DFT results

ordered In$_{0.5}$Al$_{0.5}$N in R3m
functional: PET-OMat-S (machine-learned potential)
ΔE$_{f}$: -0.6 eV/atom

Hf3Si3N8 in R3
functional: DFT (PBEsol)
ΔE$_{f}$: -1.3 eV/atom

MoTa$_{5}$N$_{6}$ in P$\bar{3}$1m
functional: DFT (PBE)
ΔE$_{f}$: -0.9 eV/atom

InAgLi$_{2}$ in F$\bar{4}$3m
functional: rev-vdW-DF2
ΔE$_{f}$: -0.3 eV/atom

HfSnCu$_{2}$O$_{4}$ in Cm
functional: rev-vdW-DF2
ΔE$_{f}$: -1.6 eV/atom

NbW2HfSe8 in Pmm2
functional: rev-vdW-DF2
ΔE$_{f}$: -0.7 eV/atom

BiSb in F$\bar{4}$3m
functional: DFT (PBEsol)
ΔE$_{f}$: 0.3 eV/atom

NbZr$_{2}$N$_{3}$ in P$\bar{6}$m2
functional: PET-MAD-S 1.6 (machine-learned potential)
ΔE$_{f}$: -1.5 eV/atom

Hf3ZrO8 in I-42m
functional: SevenNet-l3i5 (machine-learned potential)
ΔE$_{f}$: -3.5 eV/atom

alpha-NaS
functional: SevenNet-l3i5 (machine-learned potential)
ΔE$_{f}$: -0.9 eV/atom
observed: formation enthalpy -412.1 kJ/mol for Na2S2

NbMo$_{2}$TiSi$_{4}$ in Pmm2
functional: PET-MAD-S 1.6 (machine-learned potential)
ΔE$_{f}$: -0.3 eV/atom

RuRe in R$\bar{3}$m
functional: MACE-MPA-0 (machine-learned potential)
ΔE$_{f}$: 0.1 eV/atom